When the etch step (*O)3SiH + HF(g) → (*O)3SiF + H2(g) (HF replacing H) on α-cristobalite SiO2(101) with 4.9 Si-H per nm² (1.63 nm² cell) is calculated with rev-vdW-DF2//r2SCAN+rVV10 (remark: r2SCAN+rVV10 missed its lab check on barriers), the E_act (adsorbed reactants → TS) is 1.48 eV, the relative TS energy (separated reactants = 0) is 1.19 eV and the reverse activation energy relative to the adsorbed products is 2.62 eV.
When a Zn atom (neighbours O at 1.94, 1.98, 2.00, 2.20 and 2.27 Å; H at 1.79 Å; nearest metal Ga at 2.88 Å; 1.79 Å from the defect) at interstitial H (charge 0; as H on metal; nearest metals Zn at 1.8 Å, Zn at 1.8 Å, Zn at 2.8 Å, Ga at 3.1 Å and Ga at 3.1 Å) in low-density amorphous InGaZnO4 (5.53 g/cm³) is calculated with DFT (r2SCAN) (remark: a learned potential made the glass; the structure isn't a minimum in HSE06; this form is never the stable one in HSE06), the integrated s spin density within the atom's PAW sphere is -0.013 electrons, the n_p↑ − n_p↓ within the atomic PAW sphere is -0.009 electrons and the d-projected spin population within the atomic PAW sphere is 0.097 electrons.